ordered GeS0.5Se0.5 in Pmn2_1, (010) plane strained biaxially by +0.8% by rev-vdW-DF2 (remark: doubtful) → electron effective mass 0.27 m0
MgRuCuZn in Pmmm by AM05 → theoretical E_g 0.00 eV
NaLiZnSe2 in P3m1 by HSE06 → lattice constant a 4.144 Å, unit-cell parameter c 7.107 Å, density 3.978 g/cm^3, mean nearest-neighbor separation 2.568 Å
NaCl-type HgS by vdW-DF3-opt2 (remark: doubtful: it includes the strain energy of another functional's geometry) → energy relative to the R3m phase 81.65 meV/atom
Ba2IrPtO6 in Fm-3m by r2SCAN → mean atomic volume 13.5 Å³/atom
MnCu3Te2Se2 in Cmm2 by r2SCAN → net magnetic moment μ 0.28 μB per atom
HfNiSi3 in P2/m, (100) plane strained biaxially by -1.6% by HSE06 → theoretical E_g 0.00 eV
AgAuSnO2 in C2/c by SCAN+rVV10 → direction-averaged hole mass m_h (harmonic mean) 0.364 m0
PbZn2O3 in Immm, at 5 GPa by HSE06 → distance from zinc to the furthest atom in its first coordination sphere 2.112 Å, change in cell volume -3.387 %
elpasolite Rb2NaNiF6 by TASK → net magnetic moment μ 0.10 μB per atom
TiBi2AlO6 in R3 by r2SCAN (remark: doubtful: a missing or small moment may come from starting with too little spin, or none) → density of states within about 0.2 eV of the Fermi energy 0.266 states/eV per atom
Fe2VCSn in P4/mmm by LDA (remark: not the ground state; doubtful: it includes the strain energy of another functional's geometry) → formation enthalpy -0.08 eV/atom
Nb2VSi2 in P4/mbm by PET-OMat-S (machine-learned potential) → formation enthalpy -0.61 eV/atom
Ca2RuBiO6 in Fm-3m by r2SCAN → formation enthalpy -1.83 eV/atom
ScTiNi in P-62m by PET-OMat-S (machine-learned potential) → formation enthalpy -0.32 eV/atom
Hf3Cr2C4N in R3m by MACE-MPA-0 (machine-learned potential) → single-crystal elastic constant C44 156.5 GPa, Poisson's ratio (Voigt–Reuss–Hill average) 0.243, polycrystalline longitudinal sound velocity 6.409 km/s, transverse elastic wave velocity in the polycrystal 3.732 km/s, Θ_D (elastic) 557.5 K